Calculated properties

| formula | system | method | remark | preferred areal density based on per-molecule energy (3.23 versus 4.84) [molecules/nm²] |
|---|---|---|---|---|
| bare Cu2O(111) surface | ordered monolayer of the sulfonic acid C12H26O3S (R-SO3H → RSO3* + H*, R = dodecyl, H* on a surface anion) | r²SCAN+rVV10 on rev-vdW-DF2 geometries | this kind of calculation missed its lab check; a non-stoichiometric surface may be more stable; at one density or more, not every molecule is bonded to the surface; at one density or more, protons moved, so the layer isn't quite the equation's product; at one density or more, includes a rearrangement of the surface | 3.23 |